GaSiAsSe (space group R3m), carriers: holes
functional: full matrix elements in PBEsol, on HSE06's bands
hole mobility calculated with full matrix elements: 320 cm2/V·s

YS2 (space group C2/m)
functional: full matrix elements in PBEsol, on HSE06's bands
hole mobility calculated with full matrix elements: 13 cm2/V·s

WMoSe4 (space group P-6m2), carriers: holes
functional: full matrix elements in PBEsol, on HSE06's bands
hole mobility calculated with full matrix elements: 1000 cm2/V·s

SrTi2O5 (space group Cmcm)
functional: full matrix elements in PBEsol, on HSE06's bands
hole mobility calculated with full matrix elements: 13 cm2/V·s

half-Heusler ZrCoAs, carriers: holes
functional: full matrix elements in PBEsol, on HSE06's bands
hole mobility calculated with full matrix elements: 74 cm2/V·s

Li2BaSiSe4 (space group I-42m), carriers: holes
functional: full matrix elements in PBEsol, on HSE06's bands
hole mobility calculated with full matrix elements: 33 cm2/V·s

Th3P4-type Th3As4, carriers: holes
functional: full matrix elements in PBEsol, on HSE06's bands
hole mobility calculated with full matrix elements: 140 cm2/V·s

VBO4 (space group I-4), carriers: holes
functional: full matrix elements in PBEsol, on HSE06's bands
hole mobility calculated with full matrix elements: 6 cm2/V·s